Calculated properties

We ran DFT (LDA) on a neutral vacancy on the Ti sublattice in TiCuAl (I4mm) (27-atom cell) and found that its density of states within about 0.4 eV of the Fermi energy is 0.755 states/eV per atom.
We ran r²SCAN+D3(BJ) on Sn4TeS7 (Fmm2) and found that its electron band mass is 0.20 m_0.
When ZrRu3C (Pm-3m) is calculated with OFR2, the density of states within about 0.4 eV of the Fermi energy is 0.340 states/eV per atom.
When a neutral vacancy on the Cu sublattice in Cs2Cu3SnF12 (R-3m) (36-atom cell, from the pure elements) is calculated with r²SCAN+D3(BJ) (remark: not the ground state; doubtful: it includes the strain energy of another functional's geometry), the formation energy E_f is 4.13 eV.